Calculated properties

ordered SrPt2Ga0.5Al1.5 (space group #115) by r²SCAN (remark: metallic, and in good metals electrons carry most of the heat) → K/μ 5.19, longitudinal sound velocity vL 3.77 km s⁻¹, transverse elastic wave velocity vt 1.48 km s⁻¹, mean acoustic wave velocity 1.67 km s⁻¹, Debye temperature 184 K, κph,min 0.51 W/mK
LaIrGeSi (space group #63) by r²SCAN (remark: metallic, and in good metals electrons carry most of the heat) → K/μ 2.52, longitudinal sound velocity vL 4.54 km s⁻¹, transverse elastic wave velocity vt 2.31 km s⁻¹, mean acoustic wave velocity 2.59 km s⁻¹, Debye temperature 284 K, κph,min 0.69 W/mK
BaCaCdSb2 (space group #36) by r2SCAN+rVV10 → K/μ 1.56, longitudinal sound velocity vL 3.67 km s⁻¹, transverse elastic wave velocity vt 2.16 km s⁻¹, mean acoustic wave velocity 2.39 km s⁻¹, Debye temperature 223 K, κph,min 0.43 W/mK
ordered Hf0.5Ti0.5Si2 (space group #38) by r²SCAN (remark: metallic, and in good metals electrons carry most of the heat) → K/μ 1.25, longitudinal sound velocity vL 6.73 km s⁻¹, transverse elastic wave velocity vt 4.19 km s⁻¹, mean acoustic wave velocity 4.62 km s⁻¹, Debye temperature 555 K, κph,min 1.4 W/mK
LiAuS (space group Fddd) by r²SCAN → K/μ 3.37, longitudinal sound velocity vL 2.96 km s⁻¹, transverse elastic wave velocity vt 1.37 km s⁻¹, mean acoustic wave velocity 1.54 km s⁻¹, Debye temperature 172 K, κph,min 0.44 W/mK
SrPd4SnP2 (space group #123) by r²SCAN (remark: metallic, and in good metals electrons carry most of the heat) → K/μ 3.38, longitudinal sound velocity vL 4.56 km s⁻¹, transverse elastic wave velocity vt 2.10 km s⁻¹, mean acoustic wave velocity 2.36 km s⁻¹, Debye temperature 267 K, κph,min 0.70 W/mK
La2Au4GeBi (space group #164) by r²SCAN (remark: metallic, and in good metals electrons carry most of the heat) → K/μ 5.17, longitudinal sound velocity vL 2.98 km s⁻¹, transverse elastic wave velocity vt 1.17 km s⁻¹, mean acoustic wave velocity 1.33 km s⁻¹, Debye temperature 137 K, κph,min 0.35 W/mK
Ba2CuZn6Al (space group R-3m) by r²SCAN (remark: metallic, and in good metals electrons carry most of the heat) → K/μ 2.07, longitudinal sound velocity vL 3.94 km s⁻¹, transverse elastic wave velocity vt 2.14 km s⁻¹, mean acoustic wave velocity 2.38 km s⁻¹, Debye temperature 254 K, κph,min 0.59 W/mK
Ba3CaNi (space group #221) by r²SCAN (remark: metallic, and in good metals electrons carry most of the heat) → K/μ 1.59, longitudinal sound velocity vL 2.83 km s⁻¹, transverse elastic wave velocity vt 1.65 km s⁻¹, mean acoustic wave velocity 1.83 km s⁻¹, Debye temperature 150 K, κph,min 0.26 W/mK
Sr2Pd6BAs (space group #166) by r²SCAN (remark: metallic, and in good metals electrons carry most of the heat) → K/μ 3.19, longitudinal sound velocity vL 4.30 km s⁻¹, transverse elastic wave velocity vt 2.02 km s⁻¹, mean acoustic wave velocity 2.27 km s⁻¹, Debye temperature 256 K, κph,min 0.66 W/mK
Y5Sc4Al4 (space group #12) by r²SCAN (remark: metallic, and in good metals electrons carry most of the heat) → K/μ 1.81, longitudinal sound velocity vL 5.29 km s⁻¹, transverse elastic wave velocity vt 2.98 km s⁻¹, mean acoustic wave velocity 3.32 km s⁻¹, Debye temperature 336 K, κph,min 0.73 W/mK
FePO4·H2O (space group #15) by r2SCAN+U → K/μ 1.63, longitudinal sound velocity vL 6.49 km s⁻¹, transverse elastic wave velocity vt 3.77 km s⁻¹, mean acoustic wave velocity 4.18 km s⁻¹, Debye temperature 583 K, κph,min 1.7 W/mK
Zn3SnS2F6 (space group #164) by r²SCAN → K/μ 1.82, longitudinal sound velocity vL 4.16 km s⁻¹, transverse elastic wave velocity vt 2.35 km s⁻¹, mean acoustic wave velocity 2.61 km s⁻¹, Debye temperature 314 K, κph,min 0.81 W/mK
TmRhB4 (space group Pbam) by r²SCAN (remark: metallic, and in good metals electrons carry most of the heat) → K/μ 1.43, longitudinal sound velocity vL 7.09 km s⁻¹, transverse elastic wave velocity vt 4.27 km s⁻¹, mean acoustic wave velocity 4.72 km s⁻¹, Debye temperature 653 K, κph,min 1.9 W/mK
MnNiRhSn (space group I-4m2) by r²SCAN (remark: metallic, and in good metals electrons carry most of the heat) → K/μ 2.81, longitudinal sound velocity vL 5.03 km s⁻¹, transverse elastic wave velocity vt 2.47 km s⁻¹, mean acoustic wave velocity 2.77 km s⁻¹, Debye temperature 338 K, κph,min 0.93 W/mK
YCu7O12 (space group #204) by r²SCAN → K/μ 2.13, longitudinal sound velocity vL 7.31 km s⁻¹, transverse elastic wave velocity vt 3.93 km s⁻¹, mean acoustic wave velocity 4.38 km s⁻¹, Debye temperature 618 K, κph,min 1.9 W/mK
NdFe4B4 (space group P42/n) by r²SCAN (remark: metallic, and in good metals electrons carry most of the heat) → K/μ 1.41, longitudinal sound velocity vL 6.64 km s⁻¹, transverse elastic wave velocity vt 4.01 km s⁻¹, mean acoustic wave velocity 4.43 km s⁻¹, Debye temperature 596 K, κph,min 1.7 W/mK
CuGaCl4 (space group P-42c) by r²SCAN → K/μ 1.91, longitudinal sound velocity vL 2.81 km s⁻¹, transverse elastic wave velocity vt 1.56 km s⁻¹, mean acoustic wave velocity 1.74 km s⁻¹, Debye temperature 177 K, κph,min 0.39 W/mK
Cs3Bi (space group #225) by r2SCAN+rVV10 → K/μ 2.17, longitudinal sound velocity vL 1.93 km s⁻¹, transverse elastic wave velocity vt 1.03 km s⁻¹, mean acoustic wave velocity 1.15 km s⁻¹, Debye temperature 94 K, κph,min 0.17 W/mK
La5Al2Sn5 (space group #12) by r²SCAN (remark: metallic, and in good metals electrons carry most of the heat) → K/μ 1.90, longitudinal sound velocity vL 3.92 km s⁻¹, transverse elastic wave velocity vt 2.18 km s⁻¹, mean acoustic wave velocity 2.43 km s⁻¹, Debye temperature 233 K, κph,min 0.48 W/mK
Cu6ScO8 (space group #225) by r²SCAN → K/μ 3.56, longitudinal sound velocity vL 6.53 km s⁻¹, transverse elastic wave velocity vt 2.95 km s⁻¹, mean acoustic wave velocity 3.33 km s⁻¹, Debye temperature 427 K, κph,min 1.3 W/mK
CaRhAsO6 (space group #163) by r²SCAN → K/μ 2.22, longitudinal sound velocity vL 6.40 km s⁻¹, transverse elastic wave velocity vt 3.40 km s⁻¹, mean acoustic wave velocity 3.80 km s⁻¹, Debye temperature 492 K, κph,min 1.4 W/mK
NiGeAsO6 (space group #163) by r2SCAN+U (remark: metallic, and in good metals electrons carry most of the heat) → K/μ 2.37, longitudinal sound velocity vL 6.91 km s⁻¹, transverse elastic wave velocity vt 3.59 km s⁻¹, mean acoustic wave velocity 4.02 km s⁻¹, Debye temperature 561 K, κph,min 1.7 W/mK
Sc8CSe3S3 (space group #166) by r²SCAN (remark: metallic, and in good metals electrons carry most of the heat) → K/μ 1.45, longitudinal sound velocity vL 6.43 km s⁻¹, transverse elastic wave velocity vt 3.86 km s⁻¹, mean acoustic wave velocity 4.27 km s⁻¹, Debye temperature 473 K, κph,min 1.1 W/mK